Calculated properties

K$_3$Nd$_4$InTe$_8$ (R-3m), temperature: 500 by Boltzmann equation in r²SCAN+rVV10 -> mean lattice thermal conductivity at 500 K by the Boltzmann equation in r2SCAN 0.81 W/(m K), lattice thermal conductivity in its worst direction at 500 K by the Boltzmann equation in r2SCAN 0.63 W/(m K), ratio of the best direction's lattice thermal conductivity to the worst's at 500 K by the Boltzmann equation in r2SCAN 1.41, mean width of the phonons, as a share of their frequency, at 500 K by the Boltzmann equation in r2SCAN 5.48 %
delafossite copper aluminum oxide (R-3m), temperature: 500 by Boltzmann equation in r²SCAN -> mean lattice thermal conductivity at 500 K by the Boltzmann equation in r2SCAN 31.55 W/(m K), lattice thermal conductivity in its worst direction at 500 K by the Boltzmann equation in r2SCAN 29.52 W/(m K), ratio of the best direction's lattice thermal conductivity to the worst's at 500 K by the Boltzmann equation in r2SCAN 1.21, mean width of the phonons, as a share of their frequency, at 500 K by the Boltzmann equation in r2SCAN 4.07 %, share of the lattice thermal conductivity that is tunnelling between modes at 500 K by the Boltzmann equation in r2SCAN 0.87 %
ZnBe$_3$Se$_4$ (P-43m), temperature: 500 by Boltzmann equation in r²SCAN+rVV10 -> mean lattice thermal conductivity at 500 K by the Boltzmann equation in r2SCAN 15.94 W/(m K), lattice thermal conductivity in its worst direction at 500 K by the Boltzmann equation in r2SCAN 15.94 W/(m K), ratio of the best direction's lattice thermal conductivity to the worst's at 500 K by the Boltzmann equation in r2SCAN 1.00, mean width of the phonons, as a share of their frequency, at 500 K by the Boltzmann equation in r2SCAN 1.02 %, share of the lattice thermal conductivity that is tunnelling between modes at 500 K by the Boltzmann equation in r2SCAN 1.16 %